compound	system	theory	remark	mean Bader charge on the bonded N neighbors before the kick [e]
rearranged form of amorphous Si3N4 with NH2 and NH, then modified (added HCl: 3.4 per nm²)	recoil ejection of SiCl(NH2) from the surface, kick along the outward normal to the group SiCl(NH2) as a whole, which has 2 Si-N bonds to the surface and whose Si lies 1.89 Å below the highest atom, 1.16 nm² cell at 0 K	r2SCAN	a learned potential made the glass	-2.15